Q: What does r²SCAN give for cubic perovskite praseodymium aluminate?
A: The decomposition energy ΔEd (compound minus competing phases) is 11 meV atom⁻¹.

Q: What does r2SCAN+rVV10 give for Hg2GaTe3I (space group P1)?
A: The decomposition energy ΔEd (compound minus competing phases) is 23 meV atom⁻¹.

Q: What does r²SCAN give for samarium vanadate (space group P21/c)?
A: The decomposition energy ΔEd (compound minus competing phases) is 50 meV atom⁻¹.

Task: estimate the r2SCAN+rVV10 result for ordered In0.25Ga0.75Se (space group Pm).
Answer: decomposition energy ΔEd (compound minus competing phases) 11 meV atom⁻¹